{"formula": "otherwise H-covered Si(001)-2×1", "case": "band of the Si-H stretch of SiH bonded to three Si (one mode per cell) at the reacting site after the step Si2H6(g) → Si2H5* + H* (at the two atoms of one dimer (bare Si and bare Si)), 2.4 nm² cell", "xc": "DFT-PBEsol", "remark": "the product may have lower forms", "harmonic wavenumber [cm-1]": 2093}
{"formula": "low quartz (SiO2)", "case": "C–Cu defect pair (C(Si)–Cu(i)), charge +2, C1 symmetry, local vibrational mode: the 2nd highest of 2", "xc": "RPBE at r2SCAN's lattice", "remark": "its lab check passed, but had no case like this", "harmonic wavenumber [cm-1]": 1403}
{"formula": "β-Si3N4(0001) with 6.0 NH2/nm² and 6.0 NH/nm²", "case": "band of the antisymmetric N-H stretch of NH2 bonded to Si (one mode per cell) at the reacting site after the step Mo(CO)6 → Mo(CO)5* + CO, 1.5 nm² per periodic cell", "xc": "r2SCAN+rVV10", "remark": "such values missed their lab check in r2SCAN+rVV10; the product may have lower forms", "harmonic wavenumber [cm-1]": 3576, "anharmonic frequency (Morse estimate) [cm-1]": 3419, "harmonic vibrational frequency upon H-to-D isotopic substitution [cm-1]": 2633}
{"formula": "OH-terminated α-Al2O3(0001) with 15.3 bridging OH nm⁻²", "case": "band of the skeletal bend at CH bonded to two C and Hf (mixed with the skeletal bend at Hf bonded to six C and four O; bend of CH bonded to two C and Hf; the higher in wavenumber of 2 such; one mode per cell) at the reacting site after the step O-H* + Hf(MeCp)2Me(OMe) → O-Hf(MeCp)2(OMe)* + CH4, 1.4 nm² per periodic cell", "xc": "rev-vdW-DF2", "remark": "such values missed their lab check in r2SCAN+rVV10; the product may have lower forms", "harmonic wavenumber [cm-1]": 845}
{"formula": "amorphous HfO2 with a surface OH density of 6.7 nm⁻²", "case": "band of the O-H stretch of hydrogen-bonded OH bonded to Hf (one mode per cell), 1.2 nm² per periodic cell", "xc": "r2SCAN+rVV10", "remark": "such values missed their lab check in r2SCAN+rVV10; one small patch, and a learned potential made the glass", "harmonic wavenumber [cm-1]": 3647, "harmonic vibrational frequency upon H-to-D isotopic substitution [cm-1]": 2656}